## monoclinic Mn2In4O9 (Cm, #8)
r²SCAN+U results
ΔEf: -1.91 eV/atom

## triclinic Be3P4O13 (P1, #1)
r²SCAN results
ΔEf: -2.55 eV/atom